DFT results

| Formula | Space group | System | Functional | Remark | Result |
|---|---|---|---|---|---|
| α-PbO$_2$-type TiO$_2$ co-doped with 1 Sc on Ti sites and 1 F on O sites in 16 formula units | - | lowest arrangement found, stress-free | HSE06 on r2SCAN+rVV10 geometries | the same calculation in r2SCAN+rVV10 missed its lab check; these methods wrongly put other TiO2 phases below rutile; the α-PbO2-type cell's phonons weren't tested | energy with the rutile phase taken as zero -2.6 meV per formula unit |
| protonolysis reaction SiCl$_4$(g) + H$_2$O$_2$(g) → SiCl$_3$OOH(g) + HCl(g) | - | - | ωB97X-D3(BJ) | - | activation entropy at 298 K and 1 bar relative to the separated reactants on the singlet surface -152.5 J/(mol K); ZPE correction to the singlet barrier height measured from the isolated reactants -6.0 kJ mol⁻¹ |
| gaseous Al(CH2SiMe3)Cl2 | - | name: dichloro(trimethylsilylmethyl)aluminium | ωB97X-D3(BJ) | - | aluminum–carbon distance (centre to ligand) 1.910 angstrom; aluminum–chlorine distance (centre to ligand) 2.093 angstrom; C-Al-Cl bond angle (min.) 121 deg; ∠(C–Al–Cl)_max 122 deg; Cl–Al–Cl angle 116 deg |
| bare TiN(100) | - | reaction MoO2Cl2 → MoO2Cl* + Cl*, 1.16 nm² cell, gas at 10 Pa | transition-state theory on optB88-vdW//r2SCAN+rVV10 | r2SCAN+rVV10 missed its lab check on sticking probabilities | Arrhenius activation energy E$_a$ with the adsorbed state as initial state, T = 250 °C 0.88 eV; common logarithm of the forward reaction rate coefficient (per second, from the adsorbed state) at 250 °C 4.2; decadic logarithm of the reverse reaction rate constant, k in s⁻¹, at 250 °C 9.4; log10 of forward reaction events per site per second at 250 °C, disregarding the reverse reaction 3.9 |
| molybdenite (molybdenum disulfide) | P6$_3$/mmc, No. 194 | Sb$_{Mo}$ defect | HSE | - | distance between Sb and its nearest neighbor S in the 0 charge state 2.47 angstrom; displacement of Sb from the lattice site in charge state 0 0.09 angstrom; distance between Sb and its nearest neighbor S in the -1 charge state 2.47 angstrom; displacement of Sb from the lattice site in charge state -1 0.06 angstrom |
| MeOH adsorbed on Ge(100)-(2×1), with one H on each dimer atom | - | coverage 0.78 per nm², intact | r2SCAN+rVV10 | not checked against measurements | adsorption energy, defined as E(adsorbate/surface) − E(surface) − E(free adsorbate) -0.31 eV |
| gas-phase abstraction from AlH(CH$_3$)$_2$ by NH$_2$ to form AlH(CH$_2$)(CH$_3$) and NH$_3$ | - | - | PBE0-D3(BJ)//ωB97X-D3(BJ) | the same calculation in ωB97M-V missed its lab check on activation energies; the saddle lies below the separated products | activation enthalpy at 298 K relative to the separated reactants on the doublet surface -47.7 kJ mol⁻¹ |
| Si(110) with a full top-site H termination (one H per top Si atom) after adsorbing 9.6 H per nm² | - | 1.25 nm² cell | RPBE//r2SCAN+rVV10 | a rebuilt layer, which a real surface needn't reach; r2SCAN+rVV10 missed its lab check on level shifts | vacuum-level shift ΔE$_{vac}$ from the unmodified surface, with the slab-interior potential as reference 0.07 eV |
| gas-phase dissociative ionization e⁻ + Ru(allyl)(CO)3 → Ru(CO)3 + allyl⁺ + 2 e⁻ | - | - | ωB97M-V//ωB97X-D3(BJ) | not checked against measurements | 0 K thermochemical limit for the reaction 10.70 eV |
| Si adatom on the Ir/Si-terminated (010) surface of MnP-type IrSi | - | ideal cut | r²SCAN | not checked against measurements; the perfect crystal would probably distort at 0 K; this ideal face wouldn't be stable in equilibrium; the crystal distorts easily, so it may depend on the cell | Vineyard attempt frequency along [100] 0.82 THz; imaginary frequency of the transition state for diffusion along [100] (absolute value) 3.1 THz |
| CoSi$_2$(111) (bare, Si-Co-Si termination) | - | N atom (bonded to 2 C and Sn) of intact adsorbed Sn(NMe2)4, coverage 0.91 per nm² | r2SCAN ΔSCF on r2SCAN+rVV10 geometries | its lab check passed, but had no case like this; partly dissociated, with a bond stretched by over 18%; at best metastable, as a reacted form is lower; the hole is probably overscreened in this small cell; a charge-transfer final state, so the main line may lie higher | N 1s core-level binding energy (CLBE, Fermi-level reference, aligned to one measured peak) 398.19 eV |
| amorphous SiO$_2$ with 4.1 OH per 100 Å² of surface | - | reaction O-[C4H12NSi]* + Hf(OiPr)4 → O-Hf(OiPr)3* + [C4H12NSi]OiPr (Hf(OiPr)4 = tetraisopropoxohafnium) at a full inhibitor layer of bis(dimethylamino)dimethylsilane (bound by SiMe2(NMe2)2 + H* → SiC4H12N* + C2H7N; 2.1 per nm²), less one molecule per cell,, 1.45 nm² cell | ωB97M-V//r2SCAN+rVV10 | not checked against measurements; an unconfirmed saddle; one patch of a glass that a learned potential made; the reference layer relaxed to a lower form; the slab has a lower form | E$_{TS}$ relative to the separated reactants 0.15 eV |
| bare Mo(110) slab | - | reaction HfCl4 → HfCl3* + Cl* at a full inhibitor layer of 3-hexyne (bound by hexyne → C6H9* + ½ H2; 3.3 per nm²), less one molecule per cell,, 1.54 nm² cell | rev-vdW-DF2//r2SCAN+rVV10 | not checked against measurements | ΔE$_r$ for forming the adsorbed products from the non-interacting reactants -1.76 eV |
| gas-phase reaction InCl(OH)2 → InCl(OH) + OH | - | - | a collision-limit estimate on CCSD(T)//PBE0-D3(BJ) | not checked against measurements | upper-bound log10 k(p→∞) at 200 °C, with k in s⁻¹ -20.0; upper-bound log10 k(p→∞) at 300 °C, with k in s⁻¹ -13.3; upper-bound log10 k(p→∞) at 400 °C, with k in s⁻¹ -8.7 |
| N on O's site in amorphous InGaZnO4 of low density (5.53 g/cm³) | - | at an O site originally bonded to Ga at 1.86 Å, Zn at 1.94 Å, In at 2.32 Å, In at 2.40 Å | r²SCAN | a learned potential made the glass; not checked against measurements, and a related check on crystals missed; one site in one model | ΔE$_{rxn}$ of O vacancy filling (½N$_2$ reference, charge 0 → -1, E$_F$ = E$_C$, negative when favored) 0.38 eV; ΔE$_{rxn}$ of O vacancy filling (½N$_2$ reference, charge +2 → -1, E$_F$ = E$_C$, negative when favored) 0.70 eV |
| clean C54-TiSi$_2$(001) | - | reaction [C2H5O]* + HfCl4 → Cl* + [C2H5O]HfCl3 at a full inhibitor layer of ethanol (bound by EtOH → C2H5O* + H*; 5.1 per nm²), 1.57 nm² cell | optB88-vdW//r2SCAN+rVV10 | not checked against measurements; the slab has a lower form | E$_{TS}$ relative to the separated reactants 0.37 eV; energy barrier with respect to the adsorbed state 0.83 eV; ΔE$_r$ for forming the adsorbed products from the non-interacting reactants 0.34 eV; net reaction energy with reactants and products at infinite separation 0.25 eV |